Calculated properties

- In₂GaAlSb₄ (I4̄, no. 82): SCAN (remark: doubtful: it includes the strain energy of another functional's geometry) formation energy from the elements -0.18 eV per atom